With DFT (PBE), we obtain for a 2D sheet of HfO2S3SeZr (-2% biaxial strain in its plane) an average nearest-neighbor distance of 2.117 Å, a height difference Δz between the highest and lowest atoms of 6.364 Å, a distance from selenium to the closest atom in its first coordination shell of 1.921 Å and a maximum first-shell Se–neighbour separation r_max of 1.921 Å.
With DFT (PBEsol), we obtain for cubic Li2PtSb [F-43m, #216] an average nearest-neighbor distance of 2.718 Å, a length of lattice vector a of 6.277 Å and an average Sb-site bond length (8 nearest neighbors) of 2.718 Å.
Calculations on orthorhombic HfO8Sn3 [Cmmm, #65] (-1.5% biaxial strain in the (001) plane, other dimensions held) with DFT (PBE) yield an average nearest-neighbor distance of 2.060 Å, a distance from tin to the closest atom in its first coordination shell of 2.058 Å and a maximum first-shell Sn–neighbour separation r_max of 2.087 Å.
With r2SCAN meta-GGA, we obtain for tetragonal InTe [I4/mcm] (+4.5% shear strain between [001] and [100]) an average nearest-neighbor distance of 3.011 Å, a distance from indium to the closest atom in its first coordination shell of 2.828 Å and a maximum first-shell In–neighbour separation r_max of 3.726 Å.
Calculations on α-O3W [P4/nmm, #129] (+1.6% biaxial strain in the (001) plane, other dimensions held) with DFT-LDA yield an average nearest-neighbor distance of 1.847 Å, a distance from tungsten to the closest atom in its first coordination shell of 1.779 Å and a maximum first-shell W–neighbour separation r_max of 2.097 Å.
With r2SCAN meta-GGA, we obtain for a 2D sheet of HfSe2SnTe2 (on the lattice of HfTiSe2Te2) an average nearest-neighbor distance of 2.712 Å, a height difference Δz between the highest and lowest atoms of 3.522 Å and an average Sn-site bond length (6 nearest neighbors) of 2.823 Å.
With DFT (PBE), we obtain for orthorhombic O6PbSrZr2 [Amm2, #38] (on the lattice of BaSrZr2O6) an average nearest-neighbor distance of 2.148 Å and an average Pb-site bond length (12 nearest neighbors) of 3.019 Å.
Calculations on a sheet of CdSeMoO6 (+3% biaxial strain in its plane) with r2SCAN meta-GGA yield an average nearest-neighbor distance of 1.808 Å, a height difference Δz between the highest and lowest atoms of 7.654 Å, a distance from cadmium to the closest atom in its first coordination shell of 2.245 Å and a maximum first-shell Cd–neighbour separation r_max of 2.245 Å.
With DFT (PBEsol), we obtain for orthorhombic F4MgMn [Cmmm, #65] (on the lattice of MgCoF4) an average nearest-neighbor distance of 1.963 Å and an average Mn-site bond length (6 nearest neighbors) of 2.062 Å.
Calculations on a 2D sheet of NbSe2 (+2% uniaxial strain along a shortest lattice vector) with DFT (PBE) yield an average nearest-neighbor distance of 2.609 Å, a height difference Δz between the highest and lowest atoms of 3.342 Å, a distance from niobium to the closest atom in its first coordination shell of 2.609 Å, a maximum first-shell Nb–neighbour separation r_max of 2.626 Å and an in-plane strain perpendicular to the loading direction of -0.757 %.
With DFT (PBE), we obtain for cubic CsCdCl3 [Pm-3m] (+3% biaxial strain in the (001) plane, other dimensions held) an average nearest-neighbor distance of 2.926 Å, a distance from chlorine to the closest atom in its first coordination shell of 2.662 Å and a maximum first-shell Cl–neighbour separation r_max of 2.742 Å.
With DFT (PBEsol), we obtain for a sheet of SnSSe (on the lattice of WSSe) an average nearest-neighbor distance of 2.640 Å, a height difference Δz between the highest and lowest atoms of 4.098 Å and an average Sn-site bond length (6 nearest neighbors) of 2.670 Å.